Computed values

* bare (110) face of copper, inhibitor layer of butanethiol (bound by BuSH → C4H9S* + ½ H2), 1.08 nm² supercell: r2SCAN+rVV10 (remark: this method missed its lab check on layers' densities and losses) incremental reaction energy per molecule from 0 to 0.9 molecules per nm² -2.01 eV, incremental reaction energy per molecule from 0.9 to 1.9 molecules per nm² -2.15 eV, incremental reaction energy per molecule from 1.9 to 2.8 molecules per nm² -2.15 eV, incremental reaction energy per molecule from 2.8 to 3.7 molecules per nm² -1.71 eV, incremental reaction energy per molecule from 3.7 to 4.6 molecules per nm² -1.80 eV, incremental reaction energy per molecule from 4.6 to 5.6 molecules per nm² -1.18 eV
* methylated a-SiO₂ representing SiOCH, with surface densities of 2.8 nm⁻² for Si-CH₃ and 1.4 nm⁻² for OH, inhibitor layer of 1,3-diisopropylimidazol-2-ylidene (bound by IiPr + H* → C9H17N2*), 1.45 nm² supercell: rev-vdW-DF2//r2SCAN+rVV10 (remark: r2SCAN+rVV10 missed its lab check on layers' densities and losses; one more molecule would fit; one patch of a glass that a learned potential made; the slab may have a lower form) incremental reaction energy per molecule from 0 to 0.7 molecules per nm² -1.56 eV, incremental reaction energy per molecule from 0.7 to 1.4 molecules per nm² -1.00 eV
* bare (110) face of tungsten, inhibitor layer of diethyl disulfide (bound by Et2S2 → 2 C2H5S*), 1.48 nm² supercell: optB88-vdW//r2SCAN+rVV10 (remark: r2SCAN+rVV10 missed its lab check on layers' densities and losses) incremental reaction energy per molecule from 0 to 0.7 molecules per nm² -4.94 eV, incremental reaction energy per molecule from 0.7 to 1.3 molecules per nm² -4.90 eV, incremental reaction energy per molecule from 1.3 to 2 molecules per nm² -4.88 eV, incremental reaction energy per molecule from 2 to 2.7 molecules per nm² -3.82 eV, incremental reaction energy per molecule from 2.7 to 3.4 molecules per nm² -2.63 eV
* bare (1̄11) surface of the monoclinic polymorph of HfO₂, ordered monolayer of the sulfonic acid C18H38O3S (R-SO3H → RSO3* + H*, R = octadecyl, H* on a surface anion): r2SCAN+rVV10 on rev-vdW-DF2 geometries (remark: not checked against measurements; a small difference, which magnifies errors) reaction energy per additional molecule as coverage goes from 2.29 to 4.58 nm⁻² (negative if favourable) -3.2 eV
* bare Ru(0001), inhibitor layer of ethanol (bound by EtOH → C2H5O* + ½ H2), 1.57 nm² cell: RPBE//r2SCAN+rVV10 (remark: r2SCAN+rVV10 missed its lab check on layers' densities and losses) incremental reaction energy per molecule from 4.4 to 5.1 molecules per nm² 0.95 eV, incremental reaction energy per molecule from 5.1 to 5.7 molecules per nm² 1.08 eV, incremental reaction energy per molecule from 5.7 to 6.3 molecules per nm² 1.39 eV
* a-Al₂O₃ with an OH site density of 7.2 sites/nm², inhibitor layer of aniline (bound by aniline + OH* → C6H6N* + H2O), 1.11 nm² supercell: rev-vdW-DF2//r2SCAN+rVV10 (remark: r2SCAN+rVV10 missed its lab check on layers' densities and losses; one patch of a glass that a learned potential made; the slab has a lower form) incremental reaction energy per molecule from 0 to 0.9 molecules per nm² 0.19 eV, incremental reaction energy per molecule from 0.9 to 1.8 molecules per nm² 0.26 eV, incremental reaction energy per molecule from 1.8 to 2.7 molecules per nm² 0.16 eV, incremental reaction energy per molecule from 2.7 to 3.6 molecules per nm² 0.50 eV
* Mo(110) (clean surface), ordered monolayer of the thiol C2H6S (R-SH → RS* + ½ H2, R = ethyl): rev-vdW-DF2 (remark: not checked against measurements; a small difference, which magnifies errors) reaction energy per additional molecule as coverage goes from 3.58 to 4.09 nm⁻² (negative if favourable) -2.2 eV, reaction energy per additional molecule as coverage goes from 4.09 to 4.77 nm⁻² (negative if favourable) -2.3 eV